First-principles data

Compound & Space group & Method & Volume per atom [Å³ per atom] \\
\hline
W2MoAl & Ama2 & DFT-HSE06 & 15 \\